- solution-phase reaction SiH3(CH3) + HF → SiH2F(CH3) + H2 (solvent: water), purely implicit solvation in pure water, undissociated molecules at 1 M: PBE0-D3(BJ)/SMD//B3LYP-D4 (remark: checked against only a few measurements; the continuum hydrates HF too weakly) Gibbs energy of reaction at 25 °C -92.7 kJ/mol
- solution-phase reaction H2O + SiH3(OH) → SiH2(OH)2 + H2 (solvent: water), purely implicit solvation in pure water, undissociated molecules at 1 M: ωB97M-V/C-PCM//B3LYP-D4 (remark: checked against only a few measurements) Gibbs energy of reaction at 25 °C -91.5 kJ/mol